DFT results

individual W adatom on Ir(111) at +1.5% (tensile) in-plane biaxial strain; r2SCAN+rVV10; distance to the nearest Ir atom (at the easiest hop's saddle): 2.28 Å; height above the clean surface's outermost atom (at the easiest hop's saddle): 1.65 Å; Bader charge (at the easiest hop's saddle): 0.85 e; magnitude of its Hirshfeld spin moment (at the easiest hop's saddle): 0.00 μB
α-cristobalite SiO2(101) with 4.9 single silanols per nm², band of the Si-O stretch of OH bonded to Si (mixed with the bend of OH bonded to Si; motion of the slab's own bonds; 6 modes per cell) at the reacting site before the step O-H* + HfCp2Me2 → O-Hf(C5H5)2Me* + CH4, 1.6 nm² cell; DFT (PBEsol); mean length of the stretching bonds: 1.641 Å
zinc-blende indium arsenide, substitutional chromium on the indium site, defect conc. 1E20/cm3, q = +1, 2 unpaired e⁻, excl. free-carrier scattering; PBEsol (partly with r2SCAN force constants) + T-matrix and Boltzmann transport (remark: the same calculation in r2SCAN missed its lab check on dopants that give free carriers; the defect's scattering is probably a little low; leaves out scattering by the defect's spin or reorientation; the host's gap nearly or wholly closes in this functional; sensitive to a small gap between the defect's levels); lattice thermal conductivity at 200 K: 20.3 W/(m K); lattice thermal conductivity at 400 K: 10.5 W/(m K); lattice thermal conductivity at 600 K: 6.81 W/(m K)
the reaction Rh(cod)(Cp)* → Rh(cod)* + (Cp)* on Rh(211) precovered with 1.1 (Cp) per nm², 1.78 nm² cell, cod: 1,5-cyclooctadiene; optB88-vdW//rev-vdW-DF2 (remark: the same calculation in rev-vdW-DF2 missed its lab check on clean surfaces' barriers); energy of the transition state relative to the gas-phase reactant: -2.31 eV; energy of the transition state less that on the clean surface, both relative to the gas: 0.58 eV
acetylacetone (enol) adsorbed on bare amorphous Al2O3, coverage 0.90 per nm², reacted: split into C5H7O2 (on Al) and H (on O), 1 O-H bond opened; HSE06-D3//r2SCAN+rVV10 (remark: not checked against measurements; one small patch, and a learned potential made the glass; other products may be lower); reactive adsorption energy from the gas (negative if exothermic): -2.97 eV
baddeleyite-type hafnium oxide, substitutional fluorine on the oxygen site complexed with substitutional magnesium on the hafnium site, charge 0, spin 1/2, on the O site with 3 Hf at a mean 2.08 Å, about C1 symmetry, nucleus: O with 3 Hf at 2.04 to 2.18 Å, 2.64 Å from the atom with the most spin; HSE06 hybrid DFT (remark: this charge is never the stable one); principal ¹⁷O hyperfine value (smallest in size): -2.91 MHz; principal ¹⁷O hyperfine value (middle in size): -3.34 MHz; principal ¹⁷O hyperfine value (largest in size): -35.5 MHz; core-polarization part of the isotropic ¹⁷O hyperfine coupling: 8.99 MHz
amorphous In-Zn-O with In:Zn = 1:5, Zn atom (bonded to 4 O at 1.92 to 2.03 Å), pristine, quenched model 4; LAK on r2SCAN geometries (remark: such values missed their lab check; a learned potential made the glass); quadrupole coupling C_Q of ⁶⁷Zn: 13.6 MHz
the reaction Si(CH3)(CHCH2)* → SiCH3* + CH2CH* on Al/Cu-terminated θ-CuAl2(101); RPBE//rev-vdW-DF2 (remark: not checked against measurements; the surface itself rearranges); reaction energy (each species adsorbed separately): -0.32 eV